Computed values

Task: estimate the r²SCAN result for cubic MgPb₂TeO₆ (remark: has imaginary modes).
Answer: softest phonon mode frequency (negative if unstable) -104 1/cm and phonon cutoff frequency 769 1/cm

Q: What does HSE06 + spin-orbit coupling give for Sn₄RuMg in I4/mcm?
A: The intrinsic Seebeck coefficient at 300 K with DOS scattering is 62 μV K⁻¹, the intrinsic Seebeck coefficient at 600 K with DOS scattering is 85 μV K⁻¹ and the intrinsic Seebeck coefficient at 900 K with DOS scattering is 85 μV K⁻¹.

Task: estimate the r²SCAN result for PdZnLa₂O₆ in P2₁/c.
Answer: La-projected mean phonon frequency 129 1/cm, Zn-projected mean phonon frequency 187 1/cm, Pd-projected mean phonon frequency 262 1/cm and O-projected mean phonon frequency 387 1/cm

Task: estimate the r²SCAN result for NiPo in P63/mmc.
Answer: temperature coefficient of resistivity at 300 K 0.35 % per K, volume resistivity at 77 K 2.7 μΩ-cm, lowest 8 nm nanowire resistivity among the three axes at 300 K 24 μΩ-cm, current-weighted electron mean free path at 300 K 7.2 nm, τ_Drude (300 K) 8.9 fs and electronic heat conductivity λ_e at 300 K by the Wiedemann–Franz–Lorenz law 53 W/m·K

Task: estimate the r2SCAN+U and HSE06 result for Na₂VSO₄F₃ in P-1.
Answer: highest polar longitudinal optical phonon frequency 1253 1/cm

Q: What does HSE06 + spin-orbit coupling give for TaRuP in Pnma?
A: The intrinsic carrier concentration at 300 K is 8.1e+20 cm^-3, the intrinsic carrier concentration at 600 K is 8.8e+20 cm^-3 and the intrinsic carrier concentration at 900 K is 1e+21 cm^-3.

Task: estimate the r²SCAN result for ordered MgTe₀.₇₅Se₀.₂₅ in R3m.
Answer: powder SHG coefficient 6.97 pm/V, maximum SHG coefficient d for parallel pump and harmonic polarizations 9.53 pm/V and Miller's delta 0.124 pm/V

Task: estimate the r²SCAN result for Bi6TiO8(PO4)2 in C2 (remark: signs depend on the cell's orientation).
Answer: linear electrooptic coefficient r22 (ionic term) -5.64 pm/V, linear electrooptic coefficient r32 (ionic term) -5.02 pm/V, linear electrooptic coefficient r43 (ionic term) -4.27 pm/V, linear electrooptic coefficient r61 (ionic term) -3.45 pm/V, linear electrooptic coefficient r12 (ionic term) -2.07 pm/V and linear electrooptic coefficient r63 (ionic term) 1.98 pm/V